We ran HSE06 hybrid DFT on the (100) surface of KCaAs (P4/nmm) (10.1 Å film) and found that its E_vac − E_VBM is 3.54 eV.